DFT results

gas-phase reaction Si(CH2tBu)(OMe)3 → Si(OMe)3 + CH2tBu by a collision-limit estimate on r²SCAN-D4//PBE0-D3(BJ) (remark: not checked against measurements) => upper bound on log10(k∞/s⁻¹) at 200 °C -18.7, upper bound on log10(k∞/s⁻¹) at 300 °C -11.8, upper bound on log10(k∞/s⁻¹) at 400 °C -6.9
gas-phase reaction Ir(dmae)3 → Ir(dmae)2 + dmae, dmae: 2-dimethylaminoethoxo by a collision-limit estimate on r²SCAN-D4//PBE0-D3(BJ) (remark: not checked against measurements; the functionals disagree widely) => upper bound on log10(k∞/s⁻¹) at 200 °C 3.1, upper bound on log10(k∞/s⁻¹) at 300 °C 6.6, upper bound on log10(k∞/s⁻¹) at 400 °C 8.9
the gas-phase reaction Co(vtms)(CO)2(NO) → Co(vtms)(CO)(NO) + CO, vtms: vinyltrimethylsilane by a collision-limit estimate on PBE0-D3(BJ) (remark: not checked against measurements; the functionals disagree widely) => upper bound on log10(k∞/s⁻¹) at 200 °C 7.1, upper bound on log10(k∞/s⁻¹) at 300 °C 9.0, upper bound on log10(k∞/s⁻¹) at 400 °C 10.4
gas-phase reaction [Zn(NEtMe)2]2 → 2 Zn(NEtMe)2 by a collision-limit estimate on ωB97M(2)//PBE0-D3(BJ) (remark: not checked against measurements) => upper bound on log10(k∞/s⁻¹) at 200 °C 2.7, upper bound on log10(k∞/s⁻¹) at 300 °C 5.8, upper bound on log10(k∞/s⁻¹) at 400 °C 8.0
the gas-phase reaction CoCp(CO)(NCMe) → CoCp(NCMe) + CO, NCMe: acetonitrile by a collision-limit estimate on ωB97M(2)//PBE0-D3(BJ) (remark: not checked against measurements; far from the other functionals; a ground state's spin is unsure) => upper bound on log10(k∞/s⁻¹) at 200 °C -9.7, upper bound on log10(k∞/s⁻¹) at 300 °C -4.8, upper bound on log10(k∞/s⁻¹) at 400 °C -1.4
gas-phase reaction PH → P + H by a collision-limit estimate on ωB97M-V//PBE0-D3(BJ) (remark: not checked against measurements) => upper bound on log10(k∞/s⁻¹) at 200 °C -18.8, upper bound on log10(k∞/s⁻¹) at 300 °C -12.9, upper bound on log10(k∞/s⁻¹) at 400 °C -8.8
gas-phase reaction GaHI2 → GaI2 + H by a collision-limit estimate on PBE0-D3(BJ) (remark: not checked against measurements) => upper bound on log10(k∞/s⁻¹) at 200 °C -14.8, upper bound on log10(k∞/s⁻¹) at 300 °C -9.3, upper bound on log10(k∞/s⁻¹) at 400 °C -5.4
gas-phase reaction Ru(allyl)2(CO)2 → Ru(allyl)2(CO) + CO by a collision-limit estimate on CCSD(T)//PBE0-D3(BJ) (remark: not checked against measurements) => upper bound on log10(k∞/s⁻¹) at 200 °C 1.1, upper bound on log10(k∞/s⁻¹) at 300 °C 4.1, upper bound on log10(k∞/s⁻¹) at 400 °C 6.2
the gas-phase reaction LaCl3(AsH3) → LaCl3 + AsH3 by a collision-limit estimate on CCSD(T)//PBE0-D3(BJ) (remark: not checked against measurements) => upper bound on log10(k∞/s⁻¹) at 200 °C 10.7, upper bound on log10(k∞/s⁻¹) at 300 °C 11.8, upper bound on log10(k∞/s⁻¹) at 400 °C 12.6
gas-phase reaction In(iPrCp) → In + iPrCp by a collision-limit estimate on PBE0-D3(BJ) (remark: not checked against measurements; spin-orbit coupling is treated only roughly) => upper bound on log10(k∞/s⁻¹) at 200 °C -15.4, upper bound on log10(k∞/s⁻¹) at 300 °C -9.8, upper bound on log10(k∞/s⁻¹) at 400 °C -5.8
gas-phase reaction MoO2Cl2(NH2Me) → MoO2Cl2 + MeNH2 by a collision-limit estimate on ωB97M-V//PBE0-D3(BJ) (remark: not checked against measurements) => upper bound on log10(k∞/s⁻¹) at 200 °C 9.3, upper bound on log10(k∞/s⁻¹) at 300 °C 10.9, upper bound on log10(k∞/s⁻¹) at 400 °C 12.0
gas-phase reaction Cr(CO)5(PF3) → Cr(CO)5 + PF3 by a collision-limit estimate on PBE0-D3(BJ) (remark: not checked against measurements) => upper bound on log10(k∞/s⁻¹) at 200 °C -0.8, upper bound on log10(k∞/s⁻¹) at 300 °C 2.6, upper bound on log10(k∞/s⁻¹) at 400 °C 4.9
gas-phase reaction InF3(OH2) → InF3 + H2O by a collision-limit estimate on PBE0-D3(BJ) (remark: not checked against measurements) => upper bound on log10(k∞/s⁻¹) at 200 °C 6.2, upper bound on log10(k∞/s⁻¹) at 300 °C 8.0, upper bound on log10(k∞/s⁻¹) at 400 °C 9.2
gas-phase reaction Ti(OMe)4 → Ti(OMe)3 + OMe by a collision-limit estimate on ωB97M-V//PBE0-D3(BJ) (remark: not checked against measurements; unsure, as CCSD(T) disagrees) => upper bound on log10(k∞/s⁻¹) at 200 °C -20.2, upper bound on log10(k∞/s⁻¹) at 300 °C -13.0, upper bound on log10(k∞/s⁻¹) at 400 °C -8.0
gas-phase reaction SiMe3(OH) → SiMe3 + OH by a collision-limit estimate on ωB97M-V//PBE0-D3(BJ) (remark: not checked against measurements) => upper bound on log10(k∞/s⁻¹) at 200 °C -42.9, upper bound on log10(k∞/s⁻¹) at 300 °C -32.3, upper bound on log10(k∞/s⁻¹) at 400 °C -24.9
gas-phase reaction [SnF2]2 → 2 SnF2 by a collision-limit estimate on CCSD(T)//PBE0-D3(BJ) (remark: not checked against measurements) => upper bound on log10(k∞/s⁻¹) at 200 °C 1.0, upper bound on log10(k∞/s⁻¹) at 300 °C 3.9, upper bound on log10(k∞/s⁻¹) at 400 °C 6.0
gas-phase reaction WCl5(OMe) → WCl5 + OMe by a collision-limit estimate on ωB97M(2)//PBE0-D3(BJ) (remark: not checked against measurements; spin-orbit coupling is treated only roughly) => upper bound on log10(k∞/s⁻¹) at 200 °C -11.8, upper bound on log10(k∞/s⁻¹) at 300 °C -6.5, upper bound on log10(k∞/s⁻¹) at 400 °C -2.8
the gas-phase reaction Pd(nacnac)2 → Pd(nacnac) + nacnac, nacnac: N,N'-dimethyl-2,4-pentanediiminato by a collision-limit estimate on ωB97M-V//PBE0-D3(BJ) (remark: not checked against measurements) => upper bound on log10(k∞/s⁻¹) at 200 °C -9.0, upper bound on log10(k∞/s⁻¹) at 300 °C -3.4, upper bound on log10(k∞/s⁻¹) at 400 °C 0.5
gas-phase reaction ZnMeI → ZnMe + I by a collision-limit estimate on ωB97M-V//PBE0-D3(BJ) (remark: not checked against measurements) => upper bound on log10(k∞/s⁻¹) at 200 °C -19.7, upper bound on log10(k∞/s⁻¹) at 300 °C -13.4, upper bound on log10(k∞/s⁻¹) at 400 °C -9.0
gas-phase reaction Hf(SiH3)(OMe)3 → Hf(OMe)3 + SiH3 by a collision-limit estimate on PBE0-D3(BJ) (remark: not checked against measurements) => upper bound on log10(k∞/s⁻¹) at 200 °C -10.5, upper bound on log10(k∞/s⁻¹) at 300 °C -5.2, upper bound on log10(k∞/s⁻¹) at 400 °C -1.6
the gas-phase reaction Nb(NH2)5 → Nb(NH2)4 + NH2 by a collision-limit estimate on ωB97M(2)//PBE0-D3(BJ) (remark: not checked against measurements) => upper bound on log10(k∞/s⁻¹) at 200 °C -12.6, upper bound on log10(k∞/s⁻¹) at 300 °C -7.2, upper bound on log10(k∞/s⁻¹) at 400 °C -3.4
gas-phase reaction Ni(PMe3)3 → Ni(PMe3)2 + PMe3 by a collision-limit estimate on ωB97M-V//PBE0-D3(BJ) (remark: not checked against measurements) => upper bound on log10(k∞/s⁻¹) at 200 °C 3.6, upper bound on log10(k∞/s⁻¹) at 300 °C 6.1, upper bound on log10(k∞/s⁻¹) at 400 °C 7.9
the gas-phase reaction Ti(NMe2)3(OH) → Ti(NMe2)3 + OH by a collision-limit estimate on ωB97M-V//PBE0-D3(BJ) (remark: not checked against measurements) => upper bound on log10(k∞/s⁻¹) at 200 °C -34.8, upper bound on log10(k∞/s⁻¹) at 300 °C -25.8, upper bound on log10(k∞/s⁻¹) at 400 °C -19.4
gas-phase reaction ZrBr(OMe)3 → ZrBr(OMe)2 + OMe by a collision-limit estimate on r²SCAN-D4//PBE0-D3(BJ) (remark: not checked against measurements) => upper bound on log10(k∞/s⁻¹) at 200 °C -30.5, upper bound on log10(k∞/s⁻¹) at 300 °C -21.7, upper bound on log10(k∞/s⁻¹) at 400 °C -15.6
gas-phase reaction TiCl3(NH2) → TiCl2(NH2) + Cl by a collision-limit estimate on CCSD(T)//PBE0-D3(BJ) (remark: not checked against measurements) => upper bound on log10(k∞/s⁻¹) at 200 °C -26.3, upper bound on log10(k∞/s⁻¹) at 300 °C -18.8, upper bound on log10(k∞/s⁻¹) at 400 °C -13.6
gas-phase reaction Pt(acac)2 → Pt(acac) + acac, acac: acetylacetonato by a collision-limit estimate on CCSD(T)//PBE0-D3(BJ) (remark: not checked against measurements) => upper bound on log10(k∞/s⁻¹) at 200 °C -29.3, upper bound on log10(k∞/s⁻¹) at 300 °C -20.3, upper bound on log10(k∞/s⁻¹) at 400 °C -13.9
gas-phase reaction CH2 → CH + H by a collision-limit estimate on r²SCAN-D4//PBE0-D3(BJ) (remark: not checked against measurements; the program warned about an electronic state) => upper bound on log10(k∞/s⁻¹) at 200 °C -34.0, upper bound on log10(k∞/s⁻¹) at 300 °C -25.3, upper bound on log10(k∞/s⁻¹) at 400 °C -19.1
the gas-phase reaction Cu(hfac)(py) → Cu(hfac) + pyridine, hfac: hexafluoroacetylacetonato, py: pyridine by a collision-limit estimate on CCSD(T)//PBE0-D3(BJ) (remark: not checked against measurements) => upper bound on log10(k∞/s⁻¹) at 200 °C 0.6, upper bound on log10(k∞/s⁻¹) at 300 °C 3.7, upper bound on log10(k∞/s⁻¹) at 400 °C 6.0
gas-phase reaction WCl5(PMe3) → WCl5 + PMe3 by a collision-limit estimate on ωB97M(2)//PBE0-D3(BJ) (remark: not checked against measurements; spin-orbit coupling is treated only roughly) => upper bound on log10(k∞/s⁻¹) at 200 °C 1.7, upper bound on log10(k∞/s⁻¹) at 300 °C 4.6, upper bound on log10(k∞/s⁻¹) at 400 °C 6.6
gas-phase reaction Ru(C4H6)(CO)3 → Ru(C4H6)(CO)2 + CO, C4H6: butadiene by a collision-limit estimate on PBE0-D3(BJ) (remark: not checked against measurements) => upper bound on log10(k∞/s⁻¹) at 200 °C -1.2, upper bound on log10(k∞/s⁻¹) at 300 °C 2.2, upper bound on log10(k∞/s⁻¹) at 400 °C 4.6
gas-phase reaction TaCl4(NMe2) → TaCl3(NMe2) + Cl by a collision-limit estimate on PBE0-D3(BJ) (remark: not checked against measurements) => upper bound on log10(k∞/s⁻¹) at 200 °C -23.1, upper bound on log10(k∞/s⁻¹) at 300 °C -16.2, upper bound on log10(k∞/s⁻¹) at 400 °C -11.3
the gas-phase reaction GaMe3(NH3) → GaMe3 + NH3 by a collision-limit estimate on r²SCAN-D4//PBE0-D3(BJ) (remark: not checked against measurements) => upper bound on log10(k∞/s⁻¹) at 200 °C 9.8, upper bound on log10(k∞/s⁻¹) at 300 °C 11.0, upper bound on log10(k∞/s⁻¹) at 400 °C 11.9